Computed values

[r2SCAN+rVV10] Re_6 cluster on the clean ZrN(100) surface, lowest-energy 3D or upright configuration (remark: the program warned about an electronic state): shortest Re-Re internuclear distance in the cluster = 2.35 Å, min. distance to a surface nitrogen atom = 2.05 Å, net atomic charge summed over the cluster, Bader method = -1.27 e, Σm_Hirshfeld over the cluster atoms (spin only) = 0.8 Bohr magnetons, E_adh (vs. isolated cluster at its as-adsorbed geometry, positive if bound) = 14.19 eV
[PBEsol] supported Re_4 cluster on bare c-TaN(100) with a distorted substrate, lowest-energy flat-lying configuration (remark: a soft, vacancy-free slab, unlike the real crystal): shortest Re-Re internuclear distance in the cluster = 2.41 Å, min. distance to a surface nitrogen atom = 2.00 Å, net atomic charge summed over the cluster, Bader method = -0.19 e, Σm_Hirshfeld over the cluster atoms (spin only) = 0.0 Bohr magnetons, E_adh (vs. isolated cluster at its as-adsorbed geometry, positive if bound) = 11.89 eV